DFT results

When Y2RhIrGa2 (space group Pmc2_1, No. 26) is calculated with r²SCAN, the G is 40.6 GPa, the Young's modulus is 110 GPa, the ν is 0.35, the density is 8.93 g/cc, the bulk modulus under hydrostatic loading is 121 GPa and the universal anisotropy factor AU is 0.39.
We ran r²SCAN on Hf2Ni3Rh3 (space group Pmmm) and found that its B0 is 212 GPa.
When ZnCoFe4O8 (space group F-43m, No. 216) is calculated with r2SCAN+U, the ratio of bulk modulus to shear modulus is 2.49, the longitudinal wave velocity is 7.35 km s⁻¹, the vt is 3.76 km s⁻¹, the average speed of sound is 4.21 km s⁻¹, the Debye temperature is 567 K and the minimum lattice thermal conductivity is 1.7 W m⁻¹ K⁻¹.
When FeCoIr (space group I4mm, No. 107) is calculated with r²SCAN, the magnetization M is 1.96 μB/atom.
When Zr2TiPd4As4 (space group Pm, No. 6) is calculated with r²SCAN, the formation energy per atom is -0.85 eV atom⁻¹.
When Ba3Bi (space group P21/m) is calculated with r2SCAN+rVV10, the total spin moment M_spin with spin–orbit coupling (SOC) is 0.88 μB per formula unit.
We ran r²SCAN on CuPdSnS4 (space group Imma, No. 74) and found that its shortest Cu–S distance is 2.27 Å, its shortest Pd–S distance is 2.42 Å and its shortest Sn–S distance is 2.53 Å.
We ran r2SCAN+rVV10 on CdUBr6 (space group C2/m) and found that its volume is 33.7 A^3/atom.
When Ag3Zn8 (space group C2/m, No. 12) is calculated with r²SCAN, the (ρλ)_max (worst transport axis) is 14.2 ×10⁻¹⁶ Ω m².
We ran r²SCAN on Sc3Zr3TiN8 (space group R-3m, No. 166) and found that its G is 161 GPa, its Young's modulus is 388 GPa, its ν is 0.20, its density is 5.23 g/cc, its bulk modulus under hydrostatic loading is 218 GPa and its universal anisotropy factor AU is 0.02.
When Hf2AgGa3 (space group Cm, No. 8) is calculated with r²SCAN, the avg. Bader charge (Hf) is 1.39 e, the avg. Bader charge (Ag) is -0.89 e and the avg. Bader charge (Ga) is -0.63 e.
We ran HSE on RaAmF5 (space group C2/c, No. 15) and found that its calculated VBM–CBM gap is 3.80 eV.
When PdPt6Al (space group P4/mmm, No. 123) is calculated with r²SCAN, the formation energy per atom is -0.38 eV atom⁻¹.
When C15 Laves phase GdRu2 (space group Fd-3m, No. 227) is calculated with r²SCAN, the d ln M/d ln V is 0.54 and the bulk modulus under hydrostatic loading is 158 GPa.
We ran r²SCAN on LaRh3C (space group Pm-3m) and found that its unscreened Drude plasma energy is 3.00 eV, its position of the lowest plasmon resonance is 7.50 eV, its solar absorptivity of the opaque material is 50 %, its visible light transmission (VLT) through a 10 nm film is 19 % and its mean imaginary dielectric constant ε₂ due to interband transitions at wavelengths of 800 to 2500 nm is 21.
When La2Cu2O2SeS (space group P4mm) is calculated with HSE, the calculated direct band gap is 2.79 eV and the calculated band gap with SOC is 2.76 eV.
We ran r²SCAN on Ac2Ir5B4 (space group Fmmm, No. 69) and found that its volume is 15.0 A^3/atom.
We ran r²SCAN on HfAu4Al2 (space group R-3m, No. 166) and found that its D(EF) with spin-orbit interaction is 0.45 per eV per atom.
When CaLaTe2 (space group R-3m, No. 166) is calculated with r2SCAN+rVV10, the width of the photon-energy range with hyperbolic dispersion is 0.00 eV and the mean imaginary dielectric constant ε₂ due to interband transitions at wavelengths of 800 to 2500 nm is 3.0.
When HfV4S8 (space group P6_3/mmc, No. 194) is calculated with r2SCAN shifted to the HSE06 gap, the refractive index in the long-wavelength limit is 3.79, the ε∞ is 14.3, the index of refraction at 589 nm is 3.59, the optical anisotropy Δn in the long-wavelength limit is 0.745, the birefringence at a wavelength of 589 nm is 0.380 and the lowest photon energy with direct absorption coefficient α_dir ≥ 1 μm⁻¹ is 1.21 eV.
We ran r²SCAN on Pd2PtAg (space group R-3m, No. 166) and found that its D(EF) with spin-orbit interaction is 1.05 per eV per atom.
We ran r²SCAN on NbVW (space group Imma, No. 74) and found that its mean atoms-in-molecules (AIM) basin volume for Nb is 15.8 Å3, its mean atoms-in-molecules (AIM) basin volume for V is 12.1 Å3 and its mean atoms-in-molecules (AIM) basin volume for W is 20.9 Å3.
We ran r²SCAN on Sr2ZnIn (space group P4/mmm) and found that its reflectance at a wavelength of 450 nm is 65 %, its reflectance at a wavelength of 550 nm is 59 %, its reflectance at a wavelength of 633 nm is 60 % and its reflectance at a wavelength of 650 nm is 59 %.
We ran r²SCAN on Ni3AsS (space group Pmc2_1, No. 26) and found that its mean atoms-in-molecules (AIM) basin volume for Ni is 11.2 Å3, its mean atoms-in-molecules (AIM) basin volume for As is 16.9 Å3 and its mean atoms-in-molecules (AIM) basin volume for S is 18.4 Å3.
When NiPd4 (space group I4/mmm, No. 139) is calculated with r²SCAN, the magnetization M is 0.43 μB/atom.
When Cu12Sb4S13 (space group I-43m) is calculated with r²SCAN, the occupied S 3p band center relative to the Fermi level is -3.90 eV.
We ran r2SCAN+rVV10 shifted to the HSE06 gap on Rb2YPuSe4 (space group P2/m, No. 10) and found that its refractive index in the long-wavelength limit is 2.23, its ε∞ is 4.99, its index of refraction at 589 nm is 2.40, its optical anisotropy Δn in the long-wavelength limit is 0.169, its birefringence at a wavelength of 589 nm is 0.284 and its lowest photon energy with direct absorption coefficient α_dir ≥ 1 μm⁻¹ is 2.23 eV.
We ran r²SCAN on Ag6In2Al (space group C2/c, No. 15) and found that its Al 3p PDOS per atom integrated over occupied states is 2.5 and its occupied Al 3p band center relative to the Fermi level is -3.71 eV.
We ran r²SCAN on Ba6Ag5Zn (space group Cmmm) and found that its interband ε2 at 3 eV is 7.8 and its interband ε2 at 5 eV is 4.3.
We ran r²SCAN on HfZrAs2 (space group P63mc) and found that its B0 is 130 GPa.
We ran r²SCAN on MnPd8Te2 (space group C2/m, No. 12) and found that its d ln M/d ln V is 0.19 and its bulk modulus under hydrostatic loading is 97.3 GPa.
We ran r²SCAN on VRu4Ga3 (space group I4/mmm, No. 139) and found that its interband ε2 at 3 eV is 25 and its interband ε2 at 5 eV is 9.1.